Task: estimate the r²SCAN ΔSCF on r²SCAN+rVV10 geometries result for an O atom (in C3H9O4Si; bonded to O and C; accepting an H bond from O) of the adsorbed product of the step O-SiMe2(OMe)* + O3 → O-SiMe(OMe)(OOOMe)* (earlier: SiMe2(OMe)2 binds at O-H and loses OMe as MeOH) on silanol-terminated SiO$_2$ (α-cristobalite, (101) face) with 4.9 single ≡Si–OH sites per nm² (areal coverage of 0.61 per square nanometer) (remark: its lab check passed, but had no case like this; the product may have lower forms).
Answer: O 1s BE (vs. E$_{vac}$ of the adsorbate-free surface, one-point calibration to experiment) 539.91 eV, O 1s chemical shift referenced to the substrate's own O 1s line 1.94 eV, initial-state component of the O 1s binding energy shift with respect to the substrate line 2.30 eV and final-state (screening) contribution to the O 1s binding energy shift from the substrate line -0.36 eV

Task: estimate the PBEsol ΔSCF on r²SCAN+rVV10 geometries result for a surface O atom (bonded to 2 Hf, and to B of the adsorbate; accepting an H bond from O; 0.1 Å below the adsorbate-free surface's top heavy atom) beside intact adsorbed BF3 on hydroxylated monoclinic HfO2(001), with 7.6 bridging OH per nm² (coverage 0.95 per nm²) (remark: its lab check passed, but had no case like this).
Answer: O 1s BE (vs. E$_{vac}$ of the adsorbate-free surface, one-point calibration to experiment) 536.45 eV and O 1s chemical shift referenced to the substrate's own O 1s line 1.05 eV